Computed values

crystal, symmetry, functional, result
Ag2Mo3Te3O16, C2, r²SCAN, Kurtz–Perry effective second-harmonic generation coefficient dKP 5.06 pm/V; largest second-harmonic generation d coefficient for all-parallel polarisations 8.62 pm/V; Miller's delta 0.092 pm/V
tetragonal Ag2HgI4, -, r²SCAN, Kurtz–Perry effective second-harmonic generation coefficient dKP 26.5 pm/V; largest second-harmonic generation d coefficient for all-parallel polarisations 36.1 pm/V; Miller's delta 0.348 pm/V
tetragonal CuAlSnSe4, I-4, r²SCAN, Kurtz–Perry effective second-harmonic generation coefficient dKP 70.0 pm/V; largest second-harmonic generation d coefficient for all-parallel polarisations 95.6 pm/V; Miller's delta 0.184 pm/V
orthorhombic Sr2MgWN4, Pmmn, r²SCAN, Kurtz–Perry effective second-harmonic generation coefficient dKP 0.00 pm/V; largest second-harmonic generation d coefficient for all-parallel polarisations 0.00 pm/V
tetragonal Ag4HfTe4, I-42m, r²SCAN, Kurtz–Perry effective second-harmonic generation coefficient dKP 15.9 pm/V; largest second-harmonic generation d coefficient for all-parallel polarisations 21.8 pm/V; Miller's delta 0.050 pm/V
orthorhombic HgCd2SeS2, Cmc21, r²SCAN, Kurtz–Perry effective second-harmonic generation coefficient dKP 20.1 pm/V; largest second-harmonic generation d coefficient for all-parallel polarisations 35.7 pm/V; Miller's delta 0.103 pm/V
tetragonal Na4SnS4, P-421c, r²SCAN, Kurtz–Perry effective second-harmonic generation coefficient dKP 4.21 pm/V; largest second-harmonic generation d coefficient for all-parallel polarisations 5.75 pm/V; Miller's delta 0.190 pm/V
monoclinic ordered In0.25Ga0.75N, Cm, r²SCAN, Kurtz–Perry effective second-harmonic generation coefficient dKP 3.32 pm/V; largest second-harmonic generation d coefficient for all-parallel polarisations 5.55 pm/V; Miller's delta 0.026 pm/V
monoclinic C12H18BaN8O10, C2, r²SCAN, Kurtz–Perry effective second-harmonic generation coefficient dKP 0.38 pm/V; largest second-harmonic generation d coefficient for all-parallel polarisations 0.60 pm/V; Miller's delta 0.086 pm/V
orthorhombic K5ThF9, Cmc21, r²SCAN, Kurtz–Perry effective second-harmonic generation coefficient dKP 0.06 pm/V; largest second-harmonic generation d coefficient for all-parallel polarisations 0.11 pm/V; Miller's delta 0.050 pm/V
hexagonal K6InTe4Cl, P63mc, r²SCAN, Kurtz–Perry effective second-harmonic generation coefficient dKP 5.50 pm/V; largest second-harmonic generation d coefficient for all-parallel polarisations 13.5 pm/V; Miller's delta 0.217 pm/V
triclinic CuAl3Se5, P1, r²SCAN, Kurtz–Perry effective second-harmonic generation coefficient dKP 10.8 pm/V; largest second-harmonic generation d coefficient for all-parallel polarisations 18.6 pm/V; Miller's delta 0.081 pm/V
tetragonal CuZn2GaTe4, I-42m, r²SCAN, Kurtz–Perry effective second-harmonic generation coefficient dKP 79.9 pm/V; largest second-harmonic generation d coefficient for all-parallel polarisations 109 pm/V; Miller's delta 0.135 pm/V
cubic ScRhTe, F-43m, r²SCAN, Kurtz–Perry effective second-harmonic generation coefficient dKP 370 pm/V; largest second-harmonic generation d coefficient for all-parallel polarisations 506 pm/V; RI 3.883; Miller's delta 0.133 pm/V
rhombohedral Ag3AuS2, R32, r²SCAN, Kurtz–Perry effective second-harmonic generation coefficient dKP 19.4 pm/V; largest second-harmonic generation d coefficient for all-parallel polarisations 28.1 pm/V; Miller's delta 0.073 pm/V
tetragonal Cu2CrS4, I-42m, r²SCAN, Kurtz–Perry effective second-harmonic generation coefficient dKP 88.5 pm/V; largest second-harmonic generation d coefficient for all-parallel polarisations 121 pm/V; Miller's delta 0.174 pm/V
monoclinic Nb12WO33, -, r²SCAN, Kurtz–Perry effective second-harmonic generation coefficient dKP 3.27 pm/V; largest second-harmonic generation d coefficient for all-parallel polarisations 6.67 pm/V; Miller's delta 0.048 pm/V
monoclinic ZrSnSi2O7, C2, r²SCAN, Kurtz–Perry effective second-harmonic generation coefficient dKP 3.34 pm/V; largest second-harmonic generation d coefficient for all-parallel polarisations 6.56 pm/V; Miller's delta 0.136 pm/V
Sr2Ag2SeSF2, P4mm, r²SCAN, Kurtz–Perry effective second-harmonic generation coefficient dKP 1.40 pm/V; largest second-harmonic generation d coefficient for all-parallel polarisations 1.67 pm/V; Miller's delta 0.024 pm/V
trigonal ordered Mg0.5Zn0.5S, P3m1, r²SCAN, Kurtz–Perry effective second-harmonic generation coefficient dKP 3.72 pm/V; largest second-harmonic generation d coefficient for all-parallel polarisations 5.58 pm/V; Miller's delta 0.084 pm/V
monoclinic CuMgInTe3, Cm, r²SCAN, Kurtz–Perry effective second-harmonic generation coefficient dKP 86.3 pm/V; largest second-harmonic generation d coefficient for all-parallel polarisations 144 pm/V; Miller's delta 0.208 pm/V
half-Heusler TiIrAs, F-43m, r²SCAN, Kurtz–Perry effective second-harmonic generation coefficient dKP 153 pm/V; largest second-harmonic generation d coefficient for all-parallel polarisations 210 pm/V; RI 4.114; Miller's delta 0.038 pm/V
ZnBeS2, R3m, r²SCAN, Kurtz–Perry effective second-harmonic generation coefficient dKP 4.27 pm/V; largest second-harmonic generation d coefficient for all-parallel polarisations 7.56 pm/V; Miller's delta 0.058 pm/V
orthorhombic C12H6N2O4Pb, Pmn21, r²SCAN, Kurtz–Perry effective second-harmonic generation coefficient dKP 2.14 pm/V; largest second-harmonic generation d coefficient for all-parallel polarisations 3.92 pm/V; Miller's delta 0.108 pm/V